Calculated properties

At the binary-encounter-Bethe (BEB) theory on G0W0 levels//ωB97X-D3(BJ) level, gaseous TaCl5(CO) (name: carbonylpentachlorotantalum) (remark: not checked against measurements) shows a total electron-impact ionization cross section Q_ion(12 eV) of 0.244 Å², a total electron-impact ionization cross section Q_ion(15 eV) of 3.12 Å², a total electron-impact ionization cross section Q_ion(20 eV) of 8.92 Å², a total electron-impact ionization cross section Q_ion(30 eV) of 16.8 Å², a total electron-impact ionization cross section Q_ion(50 eV) of 22.9 Å² and a total electron-impact ionization cross section Q_ion(70 eV) of 24.0 Å².
According to binary-encounter-Bethe (BEB) theory on G0W0 levels//ωB97X-D3(BJ), gaseous WCl5(OH) (name: pentachloro(hydroxo)tungsten) (remark: not checked against measurements) has a total electron-impact ionization cross section Q_ion(12 eV) of 0.375 Å², a total electron-impact ionization cross section Q_ion(15 eV) of 3.31 Å², a total electron-impact ionization cross section Q_ion(20 eV) of 9.19 Å², a total electron-impact ionization cross section Q_ion(30 eV) of 16.8 Å², a total electron-impact ionization cross section Q_ion(50 eV) of 22.8 Å² and a total electron-impact ionization cross section Q_ion(70 eV) of 23.9 Å².